Simulation summary

With PBE, we obtain for Y2TiAlO6 (space group P4/mmm) a volume per atom of 11 Å^3/atom.